| compound | system | theory | shortest N–Mo bond length between adsorbate and surface [Å] | max. N-H bond length (adsorbate) [Å] |
|---|---|---|---|---|
| NH₃_ad on the molybdenum (110) facet already bearing Cp ligands at a surface density of 1.7 nm⁻² | 1.75 nm² cell | rev-vdW-DF2 | 2.30 | 1.03 |